Simulation summary

4H-SiC (P63mc), P on Si's site next to a vacancy of C, 4H polytype, charge +2, spin 1/2, on the quasi-cubic site of C and the quasi-cubic site of Si, about C3v symmetry, nucleus: C with 4 Si at 1.85 to 1.90 Å, 4.87 Å from the atom with the most spin, mean of 3 alike; DD-PBE0 on HSE06 geometries; isotropic HFCC for ¹³C 12.7 MHz; axial component b of the carbon-13 hyperfine tensor (A∥ = a + 2b) 2.89 MHz; Voronoi spin population of the atom 0.028 electrons
C (#227), vacancy–B complex (Va$_{\mathrm{C}}$–B$_{\mathrm{C}}$), charge 0, spin 1/2, about Cs symmetry, nucleus: C with 4 C at 1.54 to 1.56 Å, 2.44 Å from the atom with the most spin, mean of 2 alike, the lower in isotropic coupling's size of 2 such; r2SCAN on HSE06 geometries (remark: may be spin-contaminated; in a test radical the isotropic part was over 25% off the all-electron value); isotropic HFCC for ¹³C 26.8 MHz; axial component b of the carbon-13 hyperfine tensor (A∥ = a + 2b) 3.98 MHz